Within HSE06, orthorhombic Sr3MgPbSn [Pmc21] is found to have a V/N of 34 A^3/atom.

Within r2SCAN+U, rhombohedral LiCoFe4O8 [R3m] is found to have a computed energy band gap of 0.7 eV.

tetragonal Mg4Pd5 [I4/mmm] was studied in r2SCAN, where its formation enthalpy equals -0.7 eV per atom.

Within r2SCAN+rVV10, monoclinic K2CaZrSe4 [P2/c] is found to have a formation enthalpy of -1.8 eV per atom.

trigonal KZnIr2O6 [P-31m] was studied in r2SCAN, where its computed energy band gap equals 0.0 eV.

tetragonal KMgSb [P4/nmm] was studied in DD-r2SCANH with spin-orbit coupling, where its DD-r²SCANH direct–fundamental gap difference Eg,dir − Eg equals 0.01 eV.

triclinic Al5Cr3O12 [P1] was studied in r2SCAN+U, where its net magnetization equals 0.5 μ_B/atom.

rhombohedral SnP7 [R-3] was studied in r2SCAN, where its V/N equals 27 A^3/atom.